First-principles data

- InGaZnO4 (amorphous), In atom (bonded to 6 O; 3.92 Å from the defect) at an O vacancy holding one H (charge +1; as H on metal; the missing O was bonded to 1 In, 1 Ga and 1 Zn; nearest metals Ga at 1.7 Å, Zn at 2.1 Å, In at 2.3 Å, Zn at 2.8 Å and Zn at 3.0 Å): LAK on r2SCAN geometries (remark: such values missed their lab check, which had only other elements; a learned potential made the glass) ¹¹⁵In NQCC (C_Q) -194 MHz